Calculations on La₅Bi₂O₁₂ (space group C2/m, monoclinic) with r2SCAN+rVV10 yield a calculated band-gap energy of 0.0 eV.